{"compound": "Si• dangling bond, back-bonded to C, C and O, near the SiO2/3C-SiC(001) interface", "system": "0.8 Å into the 3C-SiC from interface 1, total charge 0, reaction: Si• + H2O → Si-OH + H", "method": "r2SCAN + harmonic transition-state theory", "remark": "one path at one site in one model; the bonds that change differ from those named; a higher saddle may be missing; more than one step, with one saddle converged; only H's modes are counted; no tunnelling; not checked against measurements", "hydrogen/deuterium rate ratio of the forward reaction at 125 °C": 7.7, "hydrogen/deuterium rate ratio of the forward reaction at 400 °C": 3.3}
{"compound": "interstitial H near the interface of Hf0.5Zr0.5O2/SiO2 on Si(001)", "system": "1.3 Å into the amorphous SiO2 from interface 1, the upper (001) face of Si against SiO2, bonded to 1 Si at charge +1, bonded to 1 Si at charge -1", "method": "HSE", "remark": "one site in one model; its rebonding leaves an atom further out short of a bond; not converged with the cell's size; its depth differs with its charge; this method missed its lab check; includes rebonding", "unrelaxed charge transition level (0 → -1, initial-state geometry) with respect to the valence band top of Si [eV]": 1.32, "lattice relaxation energy following the vertical 0 → -1 transition [eV]": 0.74, "configuration-coordinate difference ΔQ between the 0 and -1 charge states [amu^½ Å]": 12.9}
{"compound": "Ga–O bond cleavage in Ga(OH)F(H2O)-OGa(OH)2(H2O) (a cluster model of Ga2O3) by H2O2 in aqueous solution with the reagent's O–O bond left intact", "system": "3 further explicit waters, etchant at 1 mol/L, a path on which the metal first binds the new group", "method": "ωB97M-V/C-PCM//B3LYP-D4", "remark": "this method missed its lab check; includes the metal's uptake of water; the metal may hold too few waters; forms with a further bridge, which can be much lower, were left out", "ΔG(separated reactants → reactant complex) at 25 °C [kJ mol⁻¹]": -26.6, "free energy of the Ga–O bond-forming transition state TS1 relative to the isolated reactants at 25 °C [kJ mol⁻¹]": -5.2, "relative Gibbs energy of intermediate 1 (bond intact, new group other than H2O on the metal center, 25 °C, separated reactants = 0) [kJ mol⁻¹]": -19.7, "ΔG‡ of TS2 (2 H transfers) measured from the separated reactants at 25 °C [kJ mol⁻¹]": 12.6, "free energy of intermediate 2, with the bond unbroken and a new non-aqua ligand on the metal centre, relative to the isolated reactants at 25 °C [kJ mol⁻¹]": -31.8, "relative Gibbs energy of TS3 (Ga-O scission and H transfer, 25 °C, separated reactants = 0) [kJ mol⁻¹]": 11.6}
{"compound": "bulk LiF", "space_group": "Fm-3m", "system": "etch reaction LiF(s) + 2 N2H4(g) → LiF(N2H4)2(g)", "method": "rev-vdW-DF2//r2SCAN+rVV10", "remark": "only r2SCAN+rVV10 has a lab check's verdict", "overall reaction energy per removed atom [eV]": 0.88}